Simulation summary

| Formula | Symmetry | Case | Functional | EA [eV] |
|---|---|---|---|---|
| ordered ZnTe0.75Se0.25 | P-43m, no. 215 | (100) face, outermost layer half a plane of Zn, subsurface TeSe, from the bulk band edges | r2SCAN+rVV10 | 3.69 |